Calculated properties

Mo2PaTa (Fm-3m) was studied in PBEsol, at 300 K with vibrations, where its finite-temperature volume V at 300 K (DFT-PBEsol, vibrations included) equals 17.91 Å³/atom.
Within PBEsol, at 300 K with vibrations, Nd2SbTe (P4/mmm) is found to have a finite-temperature volume V at 300 K (DFT-PBEsol, vibrations included) of 31.31 Å³/atom.
Within PBEsol, at 300 K with vibrations, CTeThY (R3m) is found to have a finite-temperature volume V at 300 K (DFT-PBEsol, vibrations included) of 23.05 Å³/atom.
Within PBEsol, at 300 K with vibrations, B2Fe3Gd (P6/mmm) is found to have a finite-temperature volume V at 300 K (DFT-PBEsol, vibrations included) of 11.00 Å³/atom.
Within PBEsol, at 300 K with vibrations, AsPa (Fm-3m) is found to have a finite-temperature volume V at 300 K (DFT-PBEsol, vibrations included) of 23.55 Å³/atom.
Sm3InC (Pm-3m) was studied in PBEsol, at 300 K with vibrations, where its finite-temperature volume V at 300 K (DFT-PBEsol, vibrations included) equals 24.96 Å³/atom.
Rh2Te3 (R-3c) was studied in PBEsol, at 300 K with vibrations, where its finite-temperature volume V at 300 K (DFT-PBEsol, vibrations included) equals 22.64 Å³/atom.
Within PBEsol, at 300 K with vibrations, B2GaMg2Rh5 (P4/mbm) is found to have a finite-temperature volume V at 300 K (DFT-PBEsol, vibrations included) of 12.67 Å³/atom.